Simulation summary

Calculations on In2MoO6 (I-42m) with LAK yield a calculated band gap of 2.67 eV.

With r2SCAN, we obtain for PdFe2Te4 (C2/m) (uudd state) a calculated band gap of 0.00 eV.

With r2SCAN, we obtain for Cs2LiRhF6 (Fm-3m) (at the lattice parameters of Rb2LiRhF6) a calculated band gap of 2.48 eV.

Calculations on AuCoO2 (P63/mmc) (-0.75% uniaxial strain along [0001]) with PBEsol (remark: doubtful: the gap is so narrow that the bands may be crossed or inverted) yield a calculated band gap of 0.10 eV.